| Compound | System | Theory | Remark | Result |
|---|---|---|---|---|
| amorphous InGaZnO₄ generated with a cooling rate of 3 K/ps | O atom (bonded to 1 In and 1 Ga; 3.28 Å from the defect) at an O vacancy (charge 0; the missing O was bonded to 1 In, 1 Ga and 2 Zn; nearest metals Ga at 1.7 Å, Zn at 1.7 Å, In at 2.6 Å, Zn at 2.8 Å and Ga at 3.7 Å) | HSE06 on r2SCAN geometries | such values missed their lab check; a learned potential made the glass | quadrupole coupling C_Q of ¹⁷O 5.31 MHz |
| amorphous InGaZnO_x (In/Ga/Zn molar ratio 2/1/1) | O atom (bonded to 1 In and 2 Ga; 2.75 Å from the defect) at interstitial H (charge +1; as a hydroxyl; nearest metals Zn at 2.3 Å, Zn at 2.3 Å, In at 2.6 Å, Ga at 2.8 Å and In at 3.0 Å) | DFT-r2SCAN | such values missed their lab check; a learned potential made the glass | quadrupole coupling C_Q of ¹⁷O 3.90 MHz; field-gradient asymmetry η 0.58 |
| amorphous indium-zinc oxide (1:3 In:Zn) | O atom (bonded to 2 In and 2 Zn; 3.82 Å from the defect) at interstitial H (charge -1; as a hydroxyl; nearest metals Zn at 2.3 Å, Zn at 2.4 Å, In at 2.7 Å, Zn at 2.7 Å and Zn at 2.8 Å) | LAK on r2SCAN geometries | such values missed their lab check; a learned potential made the glass; it may ionize in a larger cell; metals trap two of the electrons, and in HSE06 such forms are almost never as stable as charge +1; the sign means little, as η is near 1 | quadrupole coupling C_Q of ¹⁷O -1.56 MHz |
| amorphous indium-gallium oxide (1:1 In:Ga) | O atom (bonded to 3 In and 1 Ga; 3.10 Å from the defect) at interstitial H (charge -1; as a hydroxyl; nearest metals In at 2.4 Å, In at 2.5 Å, Ga at 2.8 Å, In at 2.9 Å and In at 3.0 Å) | DFT-r2SCAN | such values missed their lab check; a learned potential made the glass; it may ionize in a larger cell; metals trap two of the electrons, and in HSE06 such forms are almost never as stable as charge +1; includes a lasting rearrangement of the glass | quadrupole coupling C_Q of ¹⁷O 2.23 MHz; field-gradient asymmetry η 0.62 |
| amorphous InGaZnO_x (In/Ga/Zn molar ratio 5/1/6) | O atom (bonded to 4 Zn; 3.76 Å from the defect) at an O vacancy holding one H (charge +1; as H on metal; the missing O was bonded to 1 In, 1 Ga and 2 Zn; nearest metals Zn at 1.9 Å, In at 2.0 Å, Ga at 2.9 Å, Zn at 3.5 Å and Zn at 3.6 Å) | LAK on r2SCAN geometries | such values missed their lab check; a learned potential made the glass; includes a lasting rearrangement of the glass | quadrupole coupling C_Q of ¹⁷O -1.87 MHz |
| amorphous InGaZnO_x (In/Ga/Zn molar ratio 1/2/1) | O atom (bonded to 2 Ga and 1 Zn; 2.75 Å from the defect) at interstitial H (charge +1; as a hydroxyl; nearest metals Zn at 2.5 Å, Zn at 2.5 Å, Zn at 2.5 Å, Ga at 3.2 Å and Ga at 3.2 Å) | HSE06 on r2SCAN geometries | such values missed their lab check; a learned potential made the glass | quadrupole coupling C_Q of ¹⁷O 5.34 MHz |
| amorphous In-Ga-Zn oxide (In:Ga:Zn = 1:3:6) | O atom (bonded to 1 Ga and 2 Zn; 3.10 Å from the defect) at interstitial H (charge -1; as H on metal; nearest metals Ga at 1.6 Å, Zn at 1.9 Å, Zn at 2.6 Å, Ga at 2.7 Å and Ga at 3.1 Å) | LAK on r2SCAN geometries | such values missed their lab check; a learned potential made the glass; usually not the lowest form at this charge | quadrupole coupling C_Q of ¹⁷O 3.95 MHz |
| amorphous In-Ga-Zn oxide (In:Ga:Zn = 1:3:2) | O atom (bonded to 1 In, 1 Ga and 1 Zn; 2.95 Å from the defect) (the lower in coupling of 2 such) at an O vacancy holding one H (charge +1; as H on metal; the missing O was bonded to 2 In, 1 Ga and 1 Zn; nearest metals Ga at 1.7 Å, In at 2.1 Å, In at 2.6 Å, Zn at 2.6 Å and Ga at 3.7 Å) | DFT-r2SCAN | such values missed their lab check; a learned potential made the glass | quadrupole coupling C_Q of ¹⁷O 4.92 MHz; field-gradient asymmetry η 0.34 |